First-principles data

DFT (PBEsol) gives CuZnOS (P3m1) a lowest zone-centre optic mode frequency (negative when imaginary) of 71.04 cm-1. SevenNet-0 (machine-learned potential) predicts that Zr₃In₂Al (P4/mmm) has a lowest zone-centre optic mode frequency (negative when imaginary) of 62.10 cm-1. DFT (PBEsol) gives TaCo6Si6 (P6/mmm) a lowest zone-centre optic mode frequency (negative when imaginary) of -51.34 cm-1. MACE-MPA-0 (machine-learned potential) predicts that GaAlNSb (Cc) has a lowest zone-centre optic mode frequency (negative when imaginary) of 65.67 cm-1.